First-principles data

Sc17CO6N10 (C2/m, No. 12), wavelength: 555, thickness: 200 by PBEsol, for the best-conducting or the mean polarisation (remark: above a zero of ε1 at 1.76 eV that is too damped to count) => first plasmon energy E_p (best-conducting or mean polarisation) 13.18 eV
double perovskite La2NiRuO6 by r²SCAN => theoretical density 7.23 g/cm3, cohesive energy E_c 6.10 eV atom⁻¹
Ag2ZrV5Te8 (P-1, No. 2) by r²SCAN => net spin moment 0.0 μB per atom
Cs2PtSe16 (P-4b2, No. 117) by r²SCAN+rVV10 => net spin moment 0.0 μB per atom
niobium iron antimonide (F-43m, No. 216), (331)-oriented surface, without spin polarization by r²SCAN (remark: may be polar) => surface formation energy 2.2 J/m²
Ag3Ga3W2O12 (Ia-3d, No. 230), temperature: 300 by r²SCAN+U => lattice thermal conductivity along the most conductive direction at 300 K (BTE, r2SCAN+U) 1.64 W/m-K, orientation-averaged κ_ph at 300 K with all elements monoisotopic (Boltzmann transport, r2SCAN with a Hubbard U correction) 1.73 W/m-K, r2SCAN+U BTE 4ph share of heat-carrying phonon scattering at T = 300 K 14.6 %, Λ_50 (r2SCAN+U phonon BTE, 300 K) 17.2 nm, lattice thermal conductivity along the a axis at 300 K from the Boltzmann transport equation with r2SCAN+U 1.64 W/m-K, r2SCAN+U phonon thermal conductivity in the b direction at 300 K from the Boltzmann transport equation 1.64 W/m-K
Rb4Hf4Ge3O16 (P1), (010) surface by r²SCAN => surface formation energy 0.6 J/m²
K2BiIrO6 (Fm-3m), (100) surface by r²SCAN => surface formation energy 0.4 J/m²
Bi2In2Te5 (P-3m1, No. 164) by HSE06 => computed E_g (direct) 0.61 eV
magnesium wolframate (C2/m, No. 12) by r²SCANh => ΔE_f -2.6 eV atom⁻¹; vs observed: MgWO4 (P2/c): formation enthalpy = -345.2 kcal/mol, or -2.495 eV/atom (298 K)
TiTa2B3 (Cmcm, No. 63) by r²SCAN+D4 => compression modulus 277 GPa
Ir2OsTe6 (Pnma, No. 62) by r²SCAN => computed band gap 0.2 eV
LiMn9Ge8Te18 (Cmmm, No. 65), (010)-oriented surface by r²SCAN => surface formation energy 0.0 J/m²
delafossite CuCoO2 (R-3m), temperature: 300, mass of: Co, mass: 27.0 by Boltzmann equation in r²SCAN, with Co's mass set to 27 => Tr(κ_ph)/3 at T = 300 K from the phonon Boltzmann equation at the r2SCAN level, with one atomic species assigned a different mass 105.82 W/m-K, lattice thermal conductivity along the most conductive direction at 300 K (BTE, r2SCAN, atomic mass of one element changed) 112.73 W/m-K, lowest directional κ_L at 300 K (r2SCAN, phonon BTE, mass of one element altered) 92.02 W/m-K, lattice thermal conductivity anisotropy κ_max/κ_min at 300 K with one element's mass changed (BTE, r2SCAN) 1.23, orientationally averaged lattice thermal conductivity κ_l at 300 K with monoisotopic elements and mass substitution on one species (Peierls–Boltzmann equation, r2SCAN) 108.25 W/m-K, average phonon linewidth-to-frequency ratio at 300 K from the r2SCAN Boltzmann transport equation with the mass of one element modified 1.60 %
InSb4Te7 (P-3m1) by r²SCAN+rVV10 => V/N 32 A^3/atom
LiBa4AgRe2N8 (Pm) by r²SCAN => theoretical density 6.81 g/cm3, E_compound − E_competing phases 7 meV atom⁻¹, cohesive energy E_c 4.94 eV atom⁻¹